First-principles data

crystal, system, theory, remark, result
monolayer MoS2 supported by a polar CuBiP2S6 monolayer, "2×2-on-1×1 heterostructure, misfit strain in the polar layer, its Cu side in contact, its dipole directed toward MoS2", rev-vdW-DF2, not checked against measurements, valence band maximum relative to the vacuum above -6.072 eV; conduction band minimum relative to the vacuum above -4.410 eV
an antiparallel bilayer of MgCl2 on H-MoTe2 in AbA BaC stacking, "sites lettered from the bottom, anions in capitals, strained to a common lattice", HSE06 on r²SCAN+rVV10 geometries, not checked against measurements, valence band maximum relative to the vacuum above (at K) -5.111 eV; share of the valence band maximum on layer 1 from the bottom 100 %; share of the valence band maximum on layer 2 from the bottom 0.00 %; conduction band minimum relative to the vacuum above (at K) -3.662 eV; share of the conduction band minimum on layer 1 from the bottom 100 %; share of the conduction band minimum on layer 2 from the bottom 0.00 %
AbA BcB CbC BaB polytype of 4-layer MoS2, "site letters run upward through the stack, cations lowercase and anions uppercase", LDA, not checked against measurements, valence band maximum relative to the vacuum above -5.532 eV; conduction band minimum relative to the vacuum above -4.678 eV
a bilayer of H-WSTe (Te-W-S from the bottom) on WSe2 in AbA CbC stacking, "sites lettered from the bottom, anions in capitals, strained to a common lattice", optB86b-vdW, not checked against measurements, valence band maximum relative to the vacuum above -5.971 eV; conduction band minimum relative to the vacuum above -5.040 eV
5-layer stack of BN in Ab Ba Cb Bc Cb stacking, "site letters run upward through the stack, cations lowercase and anions uppercase", rev-vdW-DF2, not checked against measurements, valence band maximum relative to the vacuum above -6.036 eV; conduction band minimum relative to the vacuum above -1.882 eV
an α-In2Se3-type monolayer of Ga2S3, "at -1% biaxial strain, relaxed from a polar start, fourfold metal below and sixfold above", HSE06 on r²SCAN+rVV10 geometries, not checked against measurements, valence band maximum relative to the vacuum above (at 0.27 of the way from Γ to M) -7.438 eV; conduction band minimum relative to the vacuum above (at M) -4.723 eV
5-layer stack of WS2 in AbA BcB CaC BcB AbA stacking, "site letters run upward through the stack, cations lowercase and anions uppercase", HSE06 on r²SCAN+rVV10 geometries, not checked against measurements, valence band maximum relative to the vacuum above (at Γ) -5.458 eV; share of the valence band maximum on layer 1 from the bottom 4 %; share of the valence band maximum on layer 2 from the bottom 25 %; share of the valence band maximum on layer 3 from the bottom 42 %; share of the valence band maximum on layer 4 from the bottom 25 %; share of the valence band maximum on layer 5 from the bottom 4 %
bilayer α-In2Se3 with AcBbA BcCaB stacking (tetrahedral sides facing each other), "biaxial strain of -2%, stacking sequence read from the bottom up, capital letters denote anions", LDA, "not checked against measurements; a layer's own planes slip at some shifts, so it may keep its form only by symmetry", valence band maximum relative to the vacuum above -6.329 eV; conduction band minimum relative to the vacuum above -5.852 eV
monolayer BN on a polar monolayer of α-In2Se3-type Al2Se3, "√7×√7 on √3×√3 cells, rotated by 11°, the polar layer strained to fit, the polar layer's dipole towards BN, which lies on its fourfold side", rev-vdW-DF2 with spin-orbit coupling, not checked against measurements, valence band maximum relative to the vacuum above (at Γ in the supercell's folded zone) -4.910 eV; share of the valence band maximum on layer 1 from the bottom 100 %; share of the valence band maximum on layer 2 from the bottom 0.00 %; conduction band minimum relative to the vacuum above (at Γ in the supercell's folded zone) -3.322 eV; share of the conduction band minimum on layer 1 from the bottom 99 %; share of the conduction band minimum on layer 2 from the bottom 1 %
antiparallel bilayer of MoSi2N4 in AbBcBbA CbBaBbC stacking, "site letters run upward through the stack, cations lowercase and anions uppercase", rev-vdW-DF2, not checked against measurements, valence band maximum relative to the vacuum above -5.544 eV; conduction band minimum relative to the vacuum above -3.831 eV
an antiparallel bilayer of HfSe2 in AbC AcB stacking, "at +4% biaxial strain, sites lettered from the bottom, anions in capitals", HSE06 on r²SCAN+rVV10 geometries, not checked against measurements, valence band maximum relative to the vacuum above (at Γ) -6.430 eV; share of the valence band maximum on layer 1 from the bottom 61 %; share of the valence band maximum on layer 2 from the bottom 39 %; conduction band minimum relative to the vacuum above (at M) -4.716 eV; share of the conduction band minimum on layer 1 from the bottom 38 %; share of the conduction band minimum on layer 2 from the bottom 62 %
single-layer Ga2Se3 with an α-In2Se3-type structure, "εxx = εyy = -2%, geometry optimized from a polar structure, bottom metal CN = 4, top metal CN = 6", LDA, not checked against measurements, valence band maximum relative to the vacuum above -5.977 eV; conduction band minimum relative to the vacuum above -5.038 eV
monolayer of HfSe2 stacked on an identically oriented ZrSe2 monolayer in the AbC AbC arrangement, "site order bottom to top, uppercase = anion, coherently strained layers", optB86b-vdW, not checked against measurements, valence band maximum relative to the vacuum above -5.600 eV; conduction band minimum relative to the vacuum above -5.285 eV
WS2/MoS2/WS2 trilayer with AbA BaB AbA stacking, "site order bottom to top, uppercase = anion, coherently strained layers", HSE06 on r²SCAN+rVV10 geometries, not checked against measurements, valence band maximum relative to the vacuum above (at Γ) -5.732 eV; share of the valence band maximum on layer 1 from the bottom 26 %; share of the valence band maximum on layer 2 from the bottom 48 %; share of the valence band maximum on layer 3 from the bottom 26 %; conduction band minimum relative to the vacuum above (at K) -4.205 eV; share of the conduction band minimum on layer 1 from the bottom 0.00 %
3-layer stack of WSi2N4 in AbBcBbA BcCaCcB CaAbAaC stacking, "site letters run upward through the stack, cations lowercase and anions uppercase", rev-vdW-DF2, not checked against measurements, valence band maximum relative to the vacuum above -5.065 eV; conduction band minimum relative to the vacuum above -3.276 eV
SnS-structured monolayer SnSe, "biaxial strain of -1%, optimized from a polar starting geometry", r2SCAN, not checked against measurements, valence band maximum relative to the vacuum above -4.623 eV; conduction band minimum relative to the vacuum above -3.275 eV
Janus MoSSe (S-Mo-Se from bottom to top) on monolayer WSe2 with AbA CaC stacking, "site order bottom to top, uppercase = anion, coherently strained layers", HSE06 on r²SCAN+rVV10 geometries, not checked against measurements, valence band maximum relative to the vacuum above (at K) -4.701 eV; share of the valence band maximum on layer 1 from the bottom 100 %; share of the valence band maximum on layer 2 from the bottom 0.00 %; conduction band minimum relative to the vacuum above (at K) -3.815 eV; share of the conduction band minimum on layer 1 from the bottom 0.00 %; share of the conduction band minimum on layer 2 from the bottom 100 %
WSe2/Ga2Se3 heterobilayer with polar α-In2Se3-type Ga2Se3, "√3×√3 polar layer rotated 30° and strained to the 2×2 WSe2 lattice, with its polarization and tetrahedrally coordinated side toward the overlayer", HSE06 on r²SCAN+rVV10 geometries, not checked against measurements, valence band maximum relative to the vacuum above (at 0.50 of the way from Γ to K in the supercell's folded zone) -5.419 eV; share of the valence band maximum on layer 1 from the bottom 100 %; share of the valence band maximum on layer 2 from the bottom 0.00 %; conduction band minimum relative to the vacuum above (at Γ in the supercell's folded zone) -3.552 eV; share of the conduction band minimum on layer 1 from the bottom 96 %; share of the conduction band minimum on layer 2 from the bottom 4 %
a parallel bilayer of GaS in AbbA BccB stacking, "sites lettered from the bottom, anions in capitals", rev-vdW-DF2, not checked against measurements, valence band maximum relative to the vacuum above -6.147 eV; conduction band minimum relative to the vacuum above -4.105 eV
7L WSe2 (AbA BcB CaC AbA BcB CaC AbA), "site letters run upward through the stack, cations lowercase and anions uppercase", LDA, not checked against measurements, valence band maximum relative to the vacuum above -5.162 eV; conduction band minimum relative to the vacuum above -4.371 eV
SnS2/Ga2Se3 heterobilayer with polar α-In2Se3-type Ga2Se3, "1×1-on-1×1 interface, polar layer strained to the common lattice, its dipole oriented away from the SnS2 adjoining its hexacoordinate side", optB86b-vdW, not checked against measurements, valence band maximum relative to the vacuum above -5.928 eV; conduction band minimum relative to the vacuum above -5.385 eV
a bilayer of WSSe (S-W-Se from the bottom) on WSe2 in AbA CbC stacking, "sites lettered from the bottom, anions in capitals, strained to a common lattice", rev-vdW-DF2 with spin-orbit coupling, not checked against measurements, valence band maximum relative to the vacuum above (at K) -4.428 eV; share of the valence band maximum on layer 1 from the bottom 99 %; share of the valence band maximum on layer 2 from the bottom 1 %; conduction band minimum relative to the vacuum above (at K) -3.740 eV; share of the conduction band minimum on layer 1 from the bottom 0.00 %; share of the conduction band minimum on layer 2 from the bottom 100 %
a parallel bilayer of PtSe2 in AbC AbC stacking, "sites lettered from the bottom, anions in capitals", r²SCAN+rVV10, not checked against measurements, valence band maximum relative to the vacuum above (at 0.21 of the way from Γ to K) -5.350 eV; share of the valence band maximum on layer 1 from the bottom 50 %; share of the valence band maximum on layer 2 from the bottom 50 %; conduction band minimum relative to the vacuum above (at 0.50 of the way from Γ to M) -4.635 eV; share of the conduction band minimum on layer 1 from the bottom 50 %; share of the conduction band minimum on layer 2 from the bottom 50 %
SnS-structured monolayer GeSe, "zigzag strain: -2%, armchair axis: fixed, ions relaxed, initial structure: polar", LDA, not checked against measurements, valence band maximum relative to the vacuum above -4.172 eV; conduction band minimum relative to the vacuum above -3.660 eV
AbC/AcB structure of antiparallel (AP) bilayer SnS2, "out-of-plane pressure of 1 GPa, stacking labeled bottom to top, anions in uppercase", r²SCAN+rVV10, not checked against measurements, valence band maximum relative to the vacuum above (at 0.32 of the way from Γ to M) -7.078 eV; share of the valence band maximum on layer 1 from the bottom 56 %; share of the valence band maximum on layer 2 from the bottom 44 %; conduction band minimum relative to the vacuum above (at M) -5.251 eV; share of the conduction band minimum on layer 1 from the bottom 36 %; share of the conduction band minimum on layer 2 from the bottom 64 %
"stack of MoSe2, MoSe2 and WSe2 (bottom to top) in AbA BaB CbC stacking", "site order bottom to top, uppercase = anion, coherently strained layers", HSE06 on r²SCAN+rVV10 geometries, not checked against measurements, valence band maximum relative to the vacuum above (at Γ) -5.383 eV; share of the valence band maximum on layer 1 from the bottom 14 %; share of the valence band maximum on layer 2 from the bottom 54 %; share of the valence band maximum on layer 3 from the bottom 31 %; conduction band minimum relative to the vacuum above (at 0.56 of the way from Γ to K) -3.753 eV; share of the conduction band minimum on layer 1 from the bottom 40 %
"0°-aligned MoSe2/MoSe2 bilayer (bottom layer AbA, top layer BcB)", "out-of-plane pressure of 0.5 GPa, stacking labeled bottom to top, anions in uppercase", HSE06 on r²SCAN+rVV10 geometries, not checked against measurements, valence band maximum relative to the vacuum above (at Γ) -5.563 eV; share of the valence band maximum on layer 1 from the bottom 47 %; share of the valence band maximum on layer 2 from the bottom 53 %; conduction band minimum relative to the vacuum above (at K) -3.866 eV; share of the conduction band minimum on layer 1 from the bottom 100 %; share of the conduction band minimum on layer 2 from the bottom 0.00 %
"2D SnS (monolayer, SnS prototype)", "zigzag strain: -2%, armchair axis: fixed, ions relaxed, initial structure: polar", PBEsol with spin-orbit coupling, not checked against measurements, valence band maximum relative to the vacuum above (at 0.75 of the way from Γ to X) -4.392 eV; conduction band minimum relative to the vacuum above (at 0.80 of the way from Γ to Y) -3.307 eV
MoS2/Al2Se3 heterobilayer with polar α-In2Se3-type Al2Se3, "(2×2)/(√3×√3)R30° supercell, polar layer strained to match, polarization pointing away from MoS2 on its octahedral side", HSE06 on r²SCAN+rVV10 geometries, not checked against measurements, valence band maximum relative to the vacuum above (at Γ in the supercell's folded zone) -6.370 eV; share of the valence band maximum on layer 1 from the bottom 4 %; share of the valence band maximum on layer 2 from the bottom 96 %; conduction band minimum relative to the vacuum above (at M in the supercell's folded zone) -4.739 eV; share of the conduction band minimum on layer 1 from the bottom 99 %; share of the conduction band minimum on layer 2 from the bottom 1 %
R-type (parallel) bilayer InSe with the stacking sequence AbbA BccB, "biaxial strain of -1%, stacking sequence read from the bottom up, capital letters denote anions", LDA, not checked against measurements, valence band maximum relative to the vacuum above -5.851 eV; conduction band minimum relative to the vacuum above -4.617 eV
PtSe2 (top)/HfS2 (bottom) bilayer with antiparallel alignment and AbC BaC stacking, "site order bottom to top, uppercase = anion, coherently strained layers", r²SCAN+rVV10, not checked against measurements, valence band maximum relative to the vacuum above (at 0.16 of the way from Γ to M) -5.892 eV; share of the valence band maximum on layer 1 from the bottom 0.00 %; share of the valence band maximum on layer 2 from the bottom 100 %; conduction band minimum relative to the vacuum above (at M) -5.191 eV; share of the conduction band minimum on layer 1 from the bottom 99 %; share of the conduction band minimum on layer 2 from the bottom 1 %
Janus MoSSe (Se-Mo-S from bottom to top) on monolayer MoSe2 with AbA CaC stacking, "site order bottom to top, uppercase = anion, coherently strained layers", rev-vdW-DF2, not checked against measurements, valence band maximum relative to the vacuum above -6.038 eV; conduction band minimum relative to the vacuum above -4.830 eV